Within DFT-LDA, the (100) surface of In4Se3 in Pnnm (12.1 Å film) is found to have an ionization potential of 4.52 eV.